Computed values

orthorhombic AlMn₂Nd₂GeSi₂ (space group Amm2) by DFT-r2SCAN (remark: 4f moments left out) → net magnetization 0.00 μ_B/atom
Re3Si (space group R-3c), (01-12) surface by DFT-PBEsol → γ_surf 2.63 J m-2
orthorhombic Fe₂SrTeO₆ (space group Cmc2₁) by DFT-r2SCAN → maximum local magnetic moment 3.60 μ_B, spontaneous magnetization 0.00 T, E(lowest non-FM order) − E(FM) -276 meV per magnetic atom
monoclinic Sc₂FeMnO₆ (space group Cm) by r²SCAN+U → modulus of rigidity 82 GPa, tensile modulus 214 GPa
orthorhombic Au₃LaS₃ (space group Fddd) by r²SCAN+rVV10 → ρ 8.07 g/cm^3, cohesive energy per atom 4.43 eV atom⁻¹
monoclinic MoV₂O₇ (space group P2₁/c) by r²SCAN+U+rVV10 (remark: the magnetic order is undecided) → maximum local magnetic moment 0.86 μ_B, spontaneous magnetization 0.00 T, E(lowest non-FM order) − E(FM) -1 meV per magnetic atom
triclinic K₈Pb₂O₉ (space group P1) by DFT-r2SCAN → formation enthalpy -1.32 eV atom⁻¹
rhombohedral RhGa₃O₆ (space group R3) by DFT-HSE06 → theoretical smallest valence-to-conduction band separation at the same k-point 4.02 eV, bandgap calculated with spin–orbit coupling (SOC) 3.77 eV
MnIrB (space group Pmc21) by DFT-r2SCAN → modulus of rigidity 104 GPa, tensile modulus 270 GPa
trigonal RuPoBr₆ (space group P3̄1m) by r²SCAN+rVV10 → formation enthalpy -0.40 eV atom⁻¹
orthorhombic GaMg₂PN₄ (space group Pmn2₁) by r²SCAN+rVV10 → formation enthalpy -1.02 eV atom⁻¹
MnSnS2 (space group Pm) by r²SCAN+rVV10 → formation enthalpy -0.78 eV atom⁻¹